Simulation summary

Within RPBE, diffusion of the interstitial N along the coincidence interface of NiAl(110) with N-terminated wurtzite AlN(000-1) (matched at 8:11 surface cells, rotated by 12.4°, AlN strained by 3.7% and -2.7%) (remark: the same calculation in r2SCAN missed its lab check; an idealized interface) is found to have a defect segregation energy with respect to bulk NiAl (negative = bound) of -2.03 eV.
in-plane migration of the substitutional Mo plus Ni-site vacancy pair along the Σ3 (112)[1-10] symmetric tilt boundary of NiAl with the CsCl structure was studied in r²SCAN (remark: not checked against measurements), where its defect segregation energy with respect to bulk NiAl (negative = bound) equals -0.35 eV.